C [P63/mmc], graphitic structure, in shear on (0001) along [2-1-10], other stresses relaxed
functional: r2SCAN+rVV10
remark: this method missed its lab check; so low a stress is rough, and there may be a later peak
ideal shear strength (first peak of the true stress): 0.29 GPa
ratio of the ideal strength to the shear modulus: 0.064

AlN [P63mc], ordered alloy with Y on 1 of 8 Al sites, wurtzite structure, neutral Al7YN8 cell of symmetry P3m1, in shear on (10-10) along [-12-10], other stresses relaxed
functional: HSE06 on r2SCAN geometries
remark: not checked against measurements; earlier instabilities weren't tested
ideal shear strength (estimated at r2SCAN's peak strain): 13.2 GPa

gallium arsenide [No. 216], sheared along [-1-12] on (111), cell otherwise free to relax
functional: DFT (r2SCAN)
remark: this method missed its lab check
ideal shear strength (first peak of the true stress): 10.6 GPa
ratio of the ideal strength to the shear modulus: 0.271

molybdenum disilicide [No. 139], C11b-type, sheared along [1-11] on the (110) plane, remaining stresses relaxed to zero
functional: DFT-PBEsol
remark: the same calculation in r2SCAN missed its lab check
ideal shear strength (first peak of the true stress): 29.6 GPa

cobalt disilicide [No. 225], C1 fluorite lattice, fully relaxed shear along [100] on the (001) plane
functional: DFT-PBEsol
remark: the same calculation in r2SCAN missed its lab check; in r2SCAN an instability sets in before the peak
ideal shear strength (first peak of the true stress): 11.8 GPa

tantalum [No. 229], sheared along [-1-11] on (112), cell otherwise free to relax
functional: DFT-PBEsol
remark: the same calculation in r2SCAN missed its lab check; in r2SCAN an instability sets in before the peak
ideal shear strength (first peak of the true stress): 6.97 GPa

gallium oxide [No. 12], β-Ga₂O₃ prototype, setting b < c < a, β = 104°, shear in the (100)[011] slip system, other σij = 0
functional: HSE06 on r2SCAN geometries
remark: the same calculation in r2SCAN missed its lab check
ideal shear strength (estimated at r2SCAN's peak strain): 17.5 GPa

silicon [No. 227], ordered Sb-for-Si substitution (1 per 16 Si sites), cell formula Si15Sb, SG F-43m, charge 0, shear plane (111), shear direction [11-2], other σij = 0
functional: RPBE
remark: not checked against measurements; another distortion may set in much earlier; earlier instabilities weren't tested
ideal shear strength (first peak of the true stress): 6.60 GPa
engineering shear strain at the peak stress: 31.5 %
change in the ideal shear strength from the pure host's: -15.4 %

TaN [P-6m2], WC-type structure, in shear on (10-11) along [-12-10], other stresses relaxed
functional: RPBE
remark: the same calculation in r2SCAN missed its lab check
ideal shear strength (first peak of the true stress): 27.1 GPa

hafnium oxide [No. 14], baddeleyite structure, a < b < c, β = 100°, (110)[00-1] shear, all other stress components relaxed
functional: RPBE
remark: the same calculation in r2SCAN missed its lab check
ideal shear strength (first peak of the true stress): 4.83 GPa

W [Im-3m], in shear on (123) along [-1-11], other stresses relaxed
functional: DFT-PBEsol
remark: the same calculation in r2SCAN missed its lab check
ideal shear strength (first peak of the true stress): 18.3 GPa

Au [Fm-3m], in shear on (110) along [1-10], other stresses relaxed
functional: RPBE
remark: the same calculation in r2SCAN missed its lab check; so low a stress is rough, and there may be a later peak
ideal shear strength (first peak of the true stress): 0.73 GPa